* RhSBr [F-43m]: r2SCAN electrons per atom (filled shells, Rh 4d) 7.9, band centre from the valence band top (filled shells, Rh 4d) -2.14 eV, electrons per atom (filled shells, S 3p) 4.2, band centre from the valence band top (filled shells, S 3p) -3.41 eV, electrons per atom (filled shells, Br 4p) 5.3, band centre from the valence band top (filled shells, Br 4p) -3.25 eV